formula & space group & case & theory & remark & vertical photoionization energy for electron emission from charge state -3 [eV] \\
\hline
monoclinic HfO2 & P21/c & Nb on Hf's site next to a vacancy of O, on the O site with 3 Hf neighbours at a mean 2.08 Å, net spin 1 μB at charge -2 and 2 μB at charge -3, in a metastable form at charge -2 & HISS & a lower electronic state was found; the spin is unsure; such values missed their lab check & 1.36 \\